DFT results

crystal, system, theory, remark, initial-state ΔBE(Zn 1s) vs. the Zn mean in the defect-free film [eV], initial-state Zn 1s core-level binding energy shift relative to the same atom in the defect-free structure [eV]
amorphous In-Zn oxide (In:Zn = 1:5), "Zn atom (bonded to 4 O; 3.76 Å from the defect) at an O vacancy holding one H (charge +1; as H on metal; the missing O was bonded to 2 In and 2 Zn; nearest metals Zn at 1.9 Å, In at 2.2 Å, In at 2.4 Å, Zn at 2.7 Å and Zn at 3.6 Å)", DFT (r2SCAN), "not checked against measurements; a learned potential made the glass; without the cell's charged background, about 0.2 eV higher per unit of positive charge; with the core hole its sign may differ", 0.05, 0.08
In-Zn-O in the amorphous phase (In:Zn at. ratio 1:2), "Zn atom (bonded to 4 O; 3.92 Å from the defect) at an O vacancy (charge +2; the missing O was bonded to 4 Zn; nearest metals Zn at 2.0 Å, Zn at 2.1 Å, Zn at 2.3 Å, Zn at 2.5 Å and Zn at 3.5 Å)", DFT (r2SCAN), "not checked against measurements; a learned potential made the glass; includes a lasting rearrangement of the glass; without the cell's charged background, about 0.2 eV higher per unit of positive charge; with the core hole its sign may differ", 0.42, 0.04